First-principles data

With rev-vdW-DF2, we obtain for TiSCl (C2/m, No. 12) a mean distance from the Ti site to its 8 nearest neighbours of 2.604 Å.